Simulation summary

ordered SnS1.5Te0.5 in P3m1, V_Sn^{×} (next to 3 S and 3 Te), 24-atom cell by PBE+D3(BJ) => D(E) averaged from about 0.4 eV below to about 0.4 eV above EF 0.175 states/eV per atom
KBa in Pm-3m by LDA (VWN) => D(E) averaged from about 0.4 eV below to about 0.4 eV above EF 1.454 states/eV per atom
rock-salt TaC, V_Ta^{×}, 32-atom cell by PBEsol => D(E) averaged from about 0.4 eV below to about 0.4 eV above EF 0.311 states/eV per atom
hcp Au, Ni_Au, 1 in 36 by PBE => D(E) averaged from about 0.4 eV below to about 0.4 eV above EF 0.385 states/eV per atom
Ag9GaSn2 in P-3m1 by r²SCAN => D(E) averaged from about 0.4 eV below to about 0.4 eV above EF 0.306 states/eV per atom, highest phonon frequency at q = 0 for the cell used in the calculation 151.2 cm^-1, Ag3Ga–Ag3Sn mixing energy (Pm-3m endmembers as reference) 9.688 meV per atom
Ga4Sb3P in P-43m by PBE => D(E) averaged from about 0.4 eV below to about 0.4 eV above EF 0.042 states/eV per atom, GaP–GaSb mixing energy (F-43m endmembers as reference) 45.70 meV per atom
MoPt2Si3 in Pmc21 by LAK => D(E) averaged from about 0.4 eV below to about 0.4 eV above EF 0.196 states/eV per atom
Li2AuP in P-3m1, V_Au^{×}, under +1.2% of biaxial strain in the (0001) plane (on the ordered crystal's own axes), 72-atom cell by TPSS => D(E) averaged from about 0.4 eV below to about 0.4 eV above EF 0.086 states/eV per atom
ordered W0.5Mo0.5N in P3m1, Ta_Mo (site 1 of 2), 12.5% Ta by PBEsol => D(E) averaged from about 0.4 eV below to about 0.4 eV above EF 0.365 states/eV per atom
alpha′-CoFe, B_Co, 1 in 16 by PBEsol (remark: doubtful) => D(E) averaged from about 0.4 eV below to about 0.4 eV above EF 0.753 states/eV per atom
AgLiTcCl6 in R3, Zn_Li, 1 in 4 by r²SCAN (remark: doubtful) => D(E) averaged from about 0.4 eV below to about 0.4 eV above EF 0.811 states/eV per atom
Hf2CN in R-3m, N_C^{×}, 52-atom cell by PBEsol => D(E) averaged from about 0.4 eV below to about 0.4 eV above EF 0.222 states/eV per atom
diamond-cubic Ge in Fd-3m, P_Ge, 1 in 32 by revPBE => D(E) averaged from about 0.4 eV below to about 0.4 eV above EF 0.132 states/eV per atom
MoN in P63/mmc by LDA => D(E) averaged from about 0.4 eV below to about 0.4 eV above EF 0.395 states/eV per atom
Hf5CN4 in Immm, V_Hf^{×} (site 2 of 3), 30-atom cell by LAK => D(E) averaged from about 0.4 eV below to about 0.4 eV above EF 0.215 states/eV per atom
ordered Hf0.2Ti0.8N in Immm by RPBE => D(E) averaged from about 0.4 eV below to about 0.4 eV above EF 0.437 states/eV per atom
Nb4As3P in Cm, C substituting for P, 1 in 6 by PBEsol => D(E) averaged from about 0.4 eV below to about 0.4 eV above EF 0.325 states/eV per atom
TaSSe in P3m1 by PBE+D3(BJ) (remark: doubtful) => D(E) averaged from about 0.4 eV below to about 0.4 eV above EF 0.638 states/eV per atom
AuPTeI in Pmc21 by r²SCAN => D(E) averaged from about 0.4 eV below to about 0.4 eV above EF 0.392 states/eV per atom
Y5Ir3 in P4/ncc, La substituting for Y (10-fold site), 1 in 20 by PBEsol => D(E) averaged from about 0.4 eV below to about 0.4 eV above EF 0.678 states/eV per atom
TaWS4, sheet by PBEsol => D(E) averaged from about 0.4 eV below to about 0.4 eV above EF 0.406 states/eV per atom
Ti8CN3 in Cmmm, S_N (site 2 of 2), 1 in 6 by r²SCAN => D(E) averaged from about 0.4 eV below to about 0.4 eV above EF 0.490 states/eV per atom
ordered ZrAs1.25P0.75 in Pm, Sb_As (site 3 of 5), 20% Sb by LDA => D(E) averaged from about 0.4 eV below to about 0.4 eV above EF 0.200 states/eV per atom
Ta3AlC2 MAX phase, Zr_Ta (3-fold site), 5.56% Zr by PBEsol => D(E) averaged from about 0.4 eV below to about 0.4 eV above EF 0.237 states/eV per atom
LaCo2C2 in I4/mmm, V_La^{×}, 25-atom cell by PBEsol => D(E) averaged from about 0.4 eV below to about 0.4 eV above EF 0.383 states/eV per atom
ordered Ru2As0.5P0.5 in P4mm, Ge_As, 1 in 4 by r²SCAN => D(E) averaged from about 0.4 eV below to about 0.4 eV above EF 0.951 states/eV per atom
ordered Hf0.5Zr0.25Ti0.25Te2 in P2/m by optB88-vdW (remark: doubtful: the average over energy may be far from the value at the Fermi level itself, and can even change the other way) => D(E) averaged from about 0.4 eV below to about 0.4 eV above EF 0.334 states/eV per atom
Ti3Nb3Al2C4 in P-3m1, In substituting for Al, 16.7% In by PBEsol => D(E) averaged from about 0.4 eV below to about 0.4 eV above EF 0.308 states/eV per atom
ZrB2 in Cmmm by rev-vdW-DF2 => D(E) averaged from about 0.4 eV below to about 0.4 eV above EF 0.096 states/eV per atom
Hf2TaNbWC5 in Cm by r2SCAN+rVV10 => D(E) averaged from about 0.4 eV below to about 0.4 eV above EF 0.295 states/eV per atom
WIrO4 in P21/c by r²SCAN (remark: doubtful) => D(E) averaged from about 0.4 eV below to about 0.4 eV above EF 0.460 states/eV per atom
Co4NiSi10 in R-3m by TPSS => D(E) averaged from about 0.4 eV below to about 0.4 eV above EF 0.267 states/eV per atom